Calculated properties

* alpha-quartz SiO2 (space group P3221, trigonal), substitutional B on the Si site paired with an interstitial Li atom, defect charge +1, electron spin 1/2, point symmetry ~C1: DD-PBE0 on HSE06 geometries net spin magnetization summed over all B sites 0.00 electrons, net spin magnetization summed over all Li sites 0.00 electrons, net spin magnetization summed over all O sites 1.01 electrons, net spin magnetization summed over all Si sites -0.01 electrons